Computed values

r2SCAN run on monoclinic Zn4CdSe4Te (Cm, monoclinic), neutral selenium vacancy (V_Se) (site 1 of 4), supercell size: 30 atoms finished: total spin moment ms of the cell = 0.000 Bohr magnetons, largest single-site spin moment (m_max) = 0.000 Bohr magnetons
optB88-vdW run on tetragonal Sn3Si5 (P-4m2, tetragonal) finished: theoretical largest energy gap near the Fermi level = 0.363 eV, theoretical ε(lowest unoccupied) − ε(highest occupied) = 0.363 eV
HSE06 run on orthorhombic AlV5 (Cmmm, orthorhombic) finished: electronic density of states near the Fermi level (within about 0.4 eV) = 0.603 states/eV per atom, Hill-averaged shear modulus GH = 72.00 GPa, Hill-averaged Young's modulus = 191.3 GPa, isotropic Poisson ratio (VRH) = 0.329, polycrystalline longitudinal sound velocity = 6.970 km/s, transverse wave speed cT in a polycrystalline solid = 3.520 km/s
HSE06 run on trigonal Mo2WTaP4 (P3m1, trigonal) (remark: doubtful: it includes the strain energy of another functional's geometry) finished: enthalpy of formation = -0.74 eV atom⁻¹
r2SCAN run on tetragonal Zn2Pt2La(1 0 0) surface (I4/mmm, tetragonal), 8.0 Å thick layer (remark: doubtful) finished: electronic density of states near the Fermi level (within about 0.2 eV) = 0.450 states/eV per atom
MACE-MPA-0 (machine-learned potential) run on tetragonal RhCr (P4/mmm, tetragonal) finished: enthalpy of formation = -0.05 eV atom⁻¹
LAK run on triclinic hilgardite (Ca2H2B5O10Cl) (P1, triclinic), neutral oxygen vacancy (V_O) (site 5 of 10), supercell size: 40 atoms finished: theoretical largest energy gap near the Fermi level = 4.658 eV, theoretical ε(lowest unoccupied) − ε(highest occupied) = 4.658 eV
TM run on monoclinic TiAl2SrO6 (C2/c, monoclinic) (remark: doubtful) finished: hole effective mass (harmonic mean over directions) = 3.717 m_e
HSEsol run on L12 CrPt3 (Pm-3m) (remark: doubtful: the cells may be in different spin or electronic states, so their differences needn't come from the stated change) finished: electronic density of states near the Fermi level (within about 0.4 eV) = 0.911 states/eV per atom, spin polarisation in the vicinity of the Fermi level = 42.29 %
r2SCAN run on trigonal MgCa2S3 (P-3m1, trigonal), lithium replacing magnesium (Li_Mg), 1 of 4 replaced finished: lattice parameter a = 3.925 Å, unit-cell edge length c = 9.550 Å, doped-site bond distance d_avg, averaged over the 6 nearest neighbours = 2.726 Å, relative change in mean atomic volume = 0.235 %
HSE06 run on tetragonal Ga5MoSc2(1 0 0) surface (I4mm, tetragonal), 15.3 Å thick layer finished: theoretical electronic band gap = 0.00 eV
TPSS run on orthorhombic SrN6(0 1 0) surface (Fddd, orthorhombic), 5.7 Å thick layer (remark: doubtful: it includes the strain energy of another functional's geometry) finished: specific surface energy = 0.23 J m⁻²